Calculated properties

the reaction Ti(NH)Br2* → TiBr2* + NH* on N/Ti-terminated TiN(100)
functional: harmonic transition-state theory on optB88-vdW//rev-vdW-DF2
remark: the same calculation in rev-vdW-DF2 missed its lab check on barriers; the saddle has no imaginary mode on a rigid slab; the barrier may be too low, as DFT didn't follow the whole path
log10 k<sub>f</sub>(200 °C) in s⁻¹: -15.3
log10 k<sub>f</sub>(300 °C) in s⁻¹: -10.5
log10 k<sub>f</sub>(400 °C) in s⁻¹: -7.1
300 °C reverse rate constant per site at unit coverages, log10(k/s⁻¹): 5.9

slab model of the monoclinic Hf<sub>0.5</sub>Zr<sub>0.5</sub>O<sub>2</sub> (010) surface (P21/c, free-standing, 6 cation layers), Hf and Zr on alternating planes, each surface covered with 2 NH<sub>3</sub> per 27 Å² cell
functional: one-shot HSE06 on r2SCAN+rVV10 orbitals and geometries
remark: this method missed its lab check; sensitive to the arrangement of H; the k-mesh can miss a band edge
ionisation energy from the bulk band edge (face with the higher vacuum level): 5.53 eV
bulk-referenced ionization potential on the side with the lower vacuum level: 5.46 eV

3C-carborundum, interstitial N atom, 3C polytype, charge +2, spin 1/2, about C2v symmetry, nucleus: C with 4 Si at 1.84 to 1.90 Å, 3.66 Å from the atom with the most spin, mean of 4 alike
functional: PBEsol on HSE06 geometries
isotropic ¹³C hyperfine coupling constant: 6.05 MHz
dipolar ¹³C hyperfine coupling constant T (A∥ = a<sub>iso</sub> + 2T): 2.96 MHz
spin-up minus spin-down electron count in the atom's Voronoi cell: 0.026 electrons

columbium carbide in Fm-3m, Ru on the C site
functional: RPBE on r2SCAN geometries
remark: not checked against measurements; the ideal crystal is unstable in this method
solution energy of Ru relative to bulk Ru and diamond: 4.76 eV